DFT results

1. beta-Ga₂O₃, lithium–nitrogen complex (Liᵢ–N(O)), charge +1, spin 1/2, on the O site with 3 Ga at a mean 1.87 Å, about C1 symmetry, nucleus: Li with 4 O at 1.74 to 2.22 Å and 2 Ga at 2.30 to 2.36 Å, part of the defect, 4.63 Å from the atom with the most spin: PBEsol on HSE06 geometries ⁷Li isotropic hyperfine coupling constant 0.33 MHz, ⁷Li dipolar hyperfine coupling T (A∥ = a_iso + 2T) 0.33 MHz, ⁷Li quadrupole coupling constant (QCC) -0.40 MHz, Voronoi spin population of the atom 0.001 electrons
2. wurtzite GaN in P63mc, Ca on Ga's site next to Li on Ga's site, charge -2, spin 1/2, about Cs symmetry, nucleus: Li with 4 N at 1.99 to 2.07 Å, part of the defect, 2.07 Å from the atom with the most spin: hybrid DFT (HSE06) ⁷Li isotropic hyperfine coupling constant -3.34 MHz, ⁷Li dipolar hyperfine coupling T (A∥ = a_iso + 2T) 2.68 MHz, ⁷Li quadrupole coupling constant (QCC) -0.18 MHz, Voronoi spin population of the atom 0.003 electrons
3. monoclinic HfO₂ in P2₁/c, no. 14, lithium–magnesium complex (Liᵢ–Mg(Hf)), charge 0, spin 1/2, about C1 symmetry, nucleus: Li with 5 O at 1.85 to 2.18 Å, 1 Mg at 2.35 Å and 2 Hf at 2.74 to 2.78 Å, part of the defect, 2.18 Å from the atom with the most spin: PBEsol on HSE06 geometries (remark: this charge is never the stable one) ⁷Li isotropic hyperfine coupling constant -2.53 MHz, ⁷Li dipolar hyperfine coupling T (A∥ = a_iso + 2T) 1.53 MHz, ⁷Li quadrupole coupling constant (QCC) 0.11 MHz, Voronoi spin population of the atom 0.001 electrons
4. wurtzite AlN in P63mc, Li on Al's site next to Si on Al's site, charge 0, spin 1/2, about C1 symmetry, nucleus: Li with 4 N at 1.93 to 2.36 Å, part of the defect, 2.36 Å from the atom with the most spin: r²SCAN on HSE06 geometries ⁷Li isotropic hyperfine coupling constant -6.80 MHz, ⁷Li dipolar hyperfine coupling T (A∥ = a_iso + 2T) 2.30 MHz, ⁷Li quadrupole coupling constant (QCC) -0.38 MHz, Voronoi spin population of the atom 0.018 electrons
5. alpha-quartz O₂Si, lithium–magnesium complex (Liᵢ–Mg(Si)), charge 0, spin 1/2, about C1 symmetry, nucleus: Li with 4 O at 1.87 to 2.07 Å and 1 Mg at 2.60 Å, part of the defect, 4.0 Å from the atom with the most spin: PBEsol on HSE06 geometries ⁷Li isotropic hyperfine coupling constant -0.41 MHz, ⁷Li dipolar hyperfine coupling T (A∥ = a_iso + 2T) 0.35 MHz, ⁷Li quadrupole coupling constant (QCC) -0.18 MHz, Voronoi spin population of the atom 0.000 electrons